First-principles data

compound; space group; functional; remark; energy relative to the Pca21 structure [meV/atom]
anatase HfO2; I41/amd; DFT (PBE); doubtful: it includes the strain energy of another functional's geometry; -35.36